Computed values

* Na2NpN3 in C2/m: r²SCAN + spin-orbit coupling valence spin splitting 0.00 meV, valence spin splitting coefficient α 0.00 eV Å, conduction spin splitting 0.00 meV, conduction spin splitting coefficient α 0.00 eV Å